Simulation summary

One triplet O2 molecule in amorphous As2Se3 (at one cell's bottleneck, centred 1.95 Å from the nearest atom of the undisturbed glass, closest contact O to As 2.74 Å) was studied in r2SCAN on r2SCAN+rVV10 geometries (remark: not checked against measurements; a learned potential made the glass; the search can miss sites where the gas takes an electron or reacts; the top is approximate, as no saddle converged), where its energy barrier for permeation from the gas phase to the highest saddle point on the most favourable path through the glass equals 0.92 eV and its migration barrier from the lowest-energy site to the highest saddle point on the most favorable path through the glass equals 0.87 eV.